DFT results

r2SCAN meta-GGA gives a neutral vacant Ga site (Va_Ga) in TaMo2Ga2B4 in Pmma, No. 51 a total magnetic moment difference (cell with one vacancy minus perfect cell) of 0.00 μB. r2SCAN meta-GGA gives a neutral vacant Zn site (Va_Zn) in ZGP (ZnGeP2) in P-42c, No. 112 a total magnetic moment difference (cell with one vacancy minus perfect cell) of 0.00 μB. r2SCAN meta-GGA predicts that a neutral vacant O site (Va_O) in Mg3WO6 in R-3, No. 148 has a total magnetic moment difference (cell with one vacancy minus perfect cell) of 0.00 μB. r²SCAN+U predicts that a neutral vacant Mn site (Va_Mn) in NaLiCa2Mn2V4(PO4)6 in P1, No. 1 has a total magnetic moment difference (cell with one vacancy minus perfect cell) of 4.33 μB.